Calculations on HBr adsorbed on hydroxylated tetragonal SrTiO3(001), SrO-ended, with 3.3 OH that bridge two Sr and 3.3 lattice OH per nm² (coverage 0.83 per nm², intact) with RPBE-D3//r2SCAN+rVV10 (remark: not checked against measurements; the real surface's reconstruction is left out; the surface is metastable, as it has a lower form; at best metastable, as a reacted form is lower in r2SCAN+rVV10) yield an adsorption energy E_ads (negative = exothermic) of -0.29 eV. Calculations on the second transition state in the aqueous cleavage of the Si-N bond of Si(NHSiH3)(NH2)2-NH2 (a cluster model of silicon nitride) by H2PO4⁻ (3 further explicit waters, etchant at 1 mol/L, associative path; at this point: Si-N breaks) with ωB97M-V/SMD//B3LYP-D4 yield a Wiberg index of the scissile Si–N bond to the leaving group of 0.14, an IAO atomic charge at the Si centre of 1.76 e and an IAO charge q(N) of the leaving atom of -0.84 e. With ωB97M-V/SMD//B3LYP-D4, we obtain for the aqueous cleavage of the Ge-Ge bond of GeH2(GeH3)-GeH3 (a cluster model of germanium) by F⁻ (4 further explicit waters, etchant at 1 mol/L, direct path with no adduct) (remark: this method missed its lab check; no saddle was found, so a constrained structure stands in for it) an electronic energy of the first transition state relative to the separated reactants (Ge-F forms and Ge-Ge breaks) of 89.5 kJ/mol and a ΔE_el(TS2, Ge–O formation) vs. separated reactants of 86.8 kJ mol⁻¹. With rev-vdW-DF2//r2SCAN+rVV10, we obtain for the reaction O-H* + Zn(acac)2 → O-Zn(acac)* + Hacac (first ligand exchange) on hydroxylated wz-ZnO(0001) with 5.6 bridging OH per nm² (cell cross-section 1.08 nm² parallel to the surface) (remark: r2SCAN+rVV10 missed its lab check on barriers; the polar slab has an unscreened field) an overall activation energy, largest rise from any state to a later one, with desorption included of 1.57 eV. Calculations on an O atom (bonded to 3 Ga; 3.12 Å from the defect) at an O vacancy (charge +2; the missing O was bonded to 1 In, 1 Ga and 1 Zn; nearest metals Zn at 2.2 Å, In at 2.4 Å, Ga at 2.7 Å, Ga at 3.2 Å and Ga at 3.8 Å) in non-crystalline In–Ga–Zn oxide with [In]:[Ga]:[Zn] = 1:4:1 with HSE06 on r2SCAN geometries (remark: such values missed their lab check; a learned potential made the glass) yield a C_Q(¹⁷O) of 5.50 MHz. With HSE06 (relaxed in HSE06), we obtain for the fluorine-on-oxygen substitutional defect in amorphous indium-gallium-zinc oxide (In:Ga:Zn molar ratio of 10:1:1) (remark: a learned potential made the glass; not checked against measurements; the sites that gave a value needn't be typical; some of the neutral vacancies are shallow in r2SCAN, and may ionise in a larger cell) a standard deviation over sites of the Fermi level, counted upwards from the conduction band minimum, at which the ion takes two electrons and parts into a neutral O vacancy and a distant ion (charge +1) of 0.28 eV. With optB86b-vdW on r2SCAN geometries, we obtain for vacancy-assisted K migration in Re (P63/mmc) (Re-site substitutional–vacancy pair, vacancy also on the Re site) (remark: not checked against measurements) an E_m (3D) of 2.35 eV and an energy of the highest solute–vacancy exchange transition state above the lowest-energy solute–vacancy pair of 2.35 eV. With LAK on r2SCAN geometries, we obtain for an O atom (bonded to 2 In and 1 Ga at 1.81 to 2.20 Å) in a-In-Ga-O (cation ratio In:Ga = 2:1) (quenched, defect-free, sample ID 5) (remark: such values missed their lab check; a learned potential made the glass) a C_Q(¹⁷O) of 5.02 MHz. Calculations on a Mg atom occupying a Hf lattice site next to a Ti atom occupying a Hf lattice site in ordered Hf0.5Zr0.5O2 (Pc) (polar orthorhombic phase, Hf and Zr in alternate (001) planes, charge -1, spin 1/2, about C1 symmetry, nucleus: Mg with 6 O at 2.08 to 2.34 Å, part of the defect, 2.1 Å from the atom with the most spin) with DD-PBE0 on HSE06 geometries (remark: this charge is never the stable one) yield a ²⁵Mg quadrupolar coupling constant C_Q of 4.62 MHz and an atomic spin population (Voronoi partitioning) of -0.004 electrons. Calculations on GaN, layered hexagonal, buckling suppressed by constraint, cation-site dopants Zn (8.33%) and Zr (8.33%) (lattice-matched in plane to wurtzite (0001), biaxially strained by -2%, one SQS supercell (Ga40Zn4Zr4N48)) with GGA-PBEsol (remark: not checked against measurements) yield a total energy difference with respect to the wurtzite-phase film of 522.2 meV per formula unit. Calculations on a β-Ga2O3(100) slab in vacuum (6 cation layers, bulk space group C2/m) (indexed on a 12.2 × 3.0 × 5.8 Å cell, 2×1 cell, bare, doped with 1 Sn for Ga and 1 N for O per 35 Å² cell, dopants in the second cation layer) with r2SCAN+rVV10 (remark: not checked against measurements) yield an effective coordination number averaged over Sn sites of 5.9, a mean tin bond length ⟨d⟩ of 2.069 Å, an average net Bader charge per Sn atom of 2.50 e, an average number of cations bonded to N of 4, a mean nitrogen bond length ⟨d⟩ of 1.960 Å and an average net Bader charge per N atom of -1.59 e. With RPBE//r2SCAN+rVV10, we obtain for the removal of one surface atom as GaO(g) on O-covered GaAs(110) at a coverage of 4.4 O atoms/nm², starting from the clean surface (simulation cell with a 1.35 nm² cross-section parallel to the surface) (remark: not checked against measurements; a rebuilt layer, which a real surface needn't reach; an upper bound) an energy cost of removal at the easiest site found, with any ligands abstracted from the surface of 5.11 eV. With r²SCAN, we obtain for an O atom (bonded to 1 Ga and 2 Zn; 3.94 Å from the defect) at an O vacancy holding one H (charge +1; as H on metal; the missing O was bonded to 1 Ga and 2 Zn; nearest metals Zn at 1.8 Å, Ga at 1.8 Å, Ga at 2.8 Å, Zn at 2.9 Å and Zn at 3.4 Å) in non-crystalline In–Ga–Zn oxide with [In]:[Ga]:[Zn] = 1:3:6 (remark: such values missed their lab check; a learned potential made the glass; the sign means little, as η is near 1) a C_Q(¹⁷O) of -4.15 MHz and a η (EFG) of 0.92. With r2SCAN on HSE06 geometries, we obtain for a Ge atom occupying a Zr lattice site next to a La atom occupying a Zr lattice site in m-ZrO2 (charge 0, spin 1/2, about C1 symmetry, nucleus: La with 7 O at 2.24 to 2.52 Å, part of the defect, 4.46 Å from the atom with the most spin) (remark: a lower, rearranged state exists; the isotropic part lacks core polarization) an isotropic HFCC for lanthanum-139 of 66.9 MHz and a ¹³⁹La dipolar hyperfine term A_dip (A∥ = A_iso + 2A_dip) of 16.6 MHz. With r2SCAN on r2SCAN+rVV10 geometries, we obtain for a C atom (in C2H6AlO; bonded to 2 H, C and Al) of the adsorbed product of the step O-AlEt2* + H2O → O-AlEt(OH)* + C2H6 (earlier: AlEt3 monomer binds at O-H and loses Et as C2H6) on InGaZnO4 (amorphous, 6.9 surface OH per nm²) (coverage 0.86 × 10¹⁴ cm⁻²) (remark: one small patch, and a learned potential made the glass; the surface is metastable, as it has a lower form; the product may have lower forms) a ground-state q_Bader(C) of -0.62 e, a Bader atomic charge q(C) in the core-hole final state, hole charge counted of -1.29 e and a screening electrons gained by the adsorbate with the core hole (Bader count, which overstates charge transfer) of 0.11. With LAK on r2SCAN geometries, we obtain for an O atom (bonded to 4 In; 3.27 Å from the defect) at an O vacancy (charge +2; the missing O was bonded to 3 In and 1 Zn; nearest metals In at 2.0 Å, Zn at 2.2 Å, In at 2.4 Å, In at 2.5 Å and In at 3.5 Å) in amorphous In-Zn oxide (In:Zn = 1:1) (remark: such values missed their lab check; a learned potential made the glass) a C_Q(¹⁷O) of -2.39 MHz. With PBE0-D3(BJ)//ωB97X-D3(BJ), we obtain for the reactant complex of the gas-phase oxygen transfer Ir(EtCp)(CO) + N2O → IrO(EtCp)(CO) + N2 (total spin 1) (remark: not checked against measurements; strong spin-orbit coupling is left out) a ΔH(298 K) relative to separated reactants of -26.8 kJ mol⁻¹. Calculations on substitutional W on the Hf site near the interface of amorphous HfO2 on monolayer WS2 (2.2 Å into the amorphous HfO2 from interface 1, at a site bonded to 7 O, Fermi level at the VBM of monolayer WS2, against bcc W and hcp Hf) with HISS (remark: one site in one model; not converged with the cell's size; its depth differs with its charge; a hybrid's energy for a metal is a doubtful reference; not checked against measurements) yield a defect formation energy E_f for q = +2 of 2.06 eV and a defect formation energy E_f for q = +1 of 3.73 eV. With r²SCAN, we obtain for a B atom occupying a Ge lattice site next to a Si monovacancy in zincblende Si0.5Ge0.5 (an ordered alloy, charge +1, C3v symmetry, atom: the defect's B, with 3 Si as neighbours) an ω_E (stiffest axis, all other atoms clamped) of 612 cm⁻¹, a middle principal Einstein frequency of the atom with the rest of the lattice held fixed of 612 cm⁻¹ and an Einstein wavenumber along the softest principal axis (all other atoms fixed) of 361 cm⁻¹. With PBEsol on HSE06 geometries, we obtain for a Hf atom occupying an Al lattice site next to a Zn atom occupying an Al lattice site in AlN (charge +1, spin 1/2, about Cs symmetry, nucleus: Al with 4 N at 1.89 to 1.90 Å, 2.89 Å from the atom with the most spin) (remark: the isotropic part lacks core polarization) a ²⁷Al isotropic hyperfine coupling constant of 4.06 MHz and a ²⁷Al anisotropic hyperfine constant b (A∥ = a + 2b) of 0.35 MHz. Calculations on sphalerite-structure AlN:(Mg,V) with 8.33 at.% Mg and 4.17 at.% V relative to all cations (no applied stress, one SQS realization with cell contents Al42Mg4V2N48) with GGA-PBEsol (remark: not checked against measurements) yield an E − E_wz of 84.6 meV per formula unit. With rev-vdW-DF2, we obtain for Ru(CH3C(O)CHC(CH2)O)(acac)(CO)2 adsorbed on Ru(0001) precovered with 15.7 Si per nm² (1.59 nm² cell, acac: acetylacetonate) (remark: this method missed its lab check on clean surfaces; an adsorbed state may be short-lived; the search may have missed a lower arrangement of the layer; the clean surface was searched harder than the layer) a weakening of adsorption relative to the clean surface (positive if weaker) of 1.09 eV. Calculations on a Zr atom occupying a Si lattice site next to a Si monovacancy in alpha-quartz SiO2 (P3221) (net magnetization 1 μB (q = -1), 0 μB (q = -2)) with HISS (remark: the same atoms are lower as another defect; it has rearranged away from the named sites) yield a generalized coordinate change ΔQ, charge states -1/-2 of 3.15 amu^½ Å and a largest shift in atomic position between the relaxed -1 and -2 charge states of 0.24 Å. Calculations on CH3NH2(ads) on Mo5Si3(110) with Si termination with detailed balance with unit sticking on rev-vdW-DF2 (remark: this method missed its lab check on binding energies) yield a log10 of the desorption rate constant in s⁻¹ at 200 °C of 6.0, a log10 of the desorption rate constant in s⁻¹ at 300 °C of 7.8 and a log10 of the desorption rate constant in s⁻¹ at 400 °C of 9.1.